Q: What does MACE-MPA-0 (machine-learned potential) give for rhombohedral Al$_{4}$HfZrC$_{5}$ (#160) (+0.8% (0001) biaxial strain)?
A: The average volume per atom is 12.2 Å3/atom.

Task: estimate the DFT (LDA) result for cubic Ga$_{4}$Sb$_{3}$P (#215).
Answer: D(E) averaged from about 0.2 eV below to about 0.2 eV above E$_{F}$ 0.039 states/eV per atom